NbIrCo (space group #194), at 8 GPa; r2SCAN+SOC; mean atomic volume: 13.5 Å^3/atom
Y2ZrZn3 (space group C2/m); hybrid DFT (HSE06); calculated bandgap: 0.00 eV
Hg4Ag3 (space group I4/mmm); hybrid DFT (HSE06); heat of formation: 0.03 eV per atom; vs expt.: Hg4Ag3 (phase not stated): formation enthalpy = -1.3 kJ/mol, or -0.0019 eV/atom
ordered Na2Al0.5In0.5I3 (space group #12); DFT (r2SCAN); calculated bandgap: 2.30 eV
BaTiTa2O8 (space group #164), lattice parameters set to BaTiV2O8 values; PET-OMAD-S (machine-learned potential); lowest zone-centre optic mode frequency (negative when imaginary): -126.5 cm-1
Co2Ni2GeSi (space group P4mm); DFT (LDA); magnetization M: 0.00 μB per atom
K2HfRuO6 (space group #225), lattice parameters set to K2NbRuO6 values; DFT (r2SCAN); density of electronic states g(E) within roughly 0.2 eV on either side of the Fermi level: 0.489 states/eV per atom
Pt3Ni2 (space group #12); hybrid DFT (HSE06); mean atomic volume: 14.1 Å^3/atom
CuAu-I ordered InGaAs2 (space group P-4m2); DFT-PBEsol (remark: without LO-TO splitting); highest optical phonon frequency at Γ: 240 cm-1
GdGaO3 (space group #167); hybrid DFT (HSE06) (remark: without LO-TO splitting); highest optical phonon frequency at Γ: 733 cm-1
ordered Zr0.5Ti1.5BS (space group #156); HSE12s; mean atomic volume: 13.8 Å^3/atom
CaAl2O4 (space group #11), +1.6% (001) biaxial strain, out-of-plane dimension fixed; hybrid DFT (HSE06); calculated direct gap Eg,dir: 6.789 eV; strain energy: 7.110 meV atom⁻¹; average in-plane normal stress (+ tensile, − compressive): 6.673 GPa